First-principles data

r2SCAN gives GdMg₅Sb₄ (10-13) [P-3m1, #164] a surface energy of 0.5 J/m².
r2SCAN predicts that Pr₃Re₂N₆ [I4/mmm, #139] has a volume of 14 Å³ per atom.
r2SCAN gives ZnBeGe₂N₄ [I-42m, #121] a volume of 10 Å³ per atom.
r2SCAN gives Pr₃Co₃Ga [Cmcm, #63] a volume of 21 Å³ per atom.